At the rev-vdW-DF2 level, HCOO adsorbed on Rh(211) precovered with 1.7 (EtCp) per nm² (1.78 nm² cell) shows a shortest bond from adsorbate O to surface Rh of 2.09 Å, a longest O-C bond length within the adsorbate of 1.27 Å and a C-H bond length within the adsorbate of 1.11 Å.